Computed values

Crystal; Space group; Case; Method; E_f [eV]
NbO4Zr; C2/m; neutral O vacancy, O-rich regime; r²SCAN; 5.98
Na2O7Ru2; Ima2; neutral O vacancy, O-rich regime; r²SCAN; -1.47